{"formula": "monoclinic Mg2Ga2O5", "sg": "P2_1/m", "xc": "PBE", "mean distance from the Ga site to its 3 nearest neighbours [Å]": 1.867}